DFT results

Sc4YN5 in R-3m, rhombohedral
functional: r²SCAN
volume: 12.0 Å³/atom

body-centered tetragonal indium, +2.4% biaxial strain in the (001) plane
functional: PBE
density: 6.802 g/cm³
mean distance to the nearest neighbour: 3.360 Å
strain normal to the (001) plane: -2.780 %
experimental value: unstrained In (distorted ccp, I4/mmm): density = 7.31 g/cm³